1. SnGeSeTe [Pm, no. 6]: r²SCAN+rVV10 mean distance from Te to its 3 nearest neighbours 2.858 Å
2. PdNiTe4 [P2/m, no. 10]: DFT (PBEsol) mean distance from Te to its 3 nearest neighbours 2.645 Å
3. SnTeSe [C2/m, no. 12]: PBE+D3(BJ) mean distance from Te to its 3 nearest neighbours 3.013 Å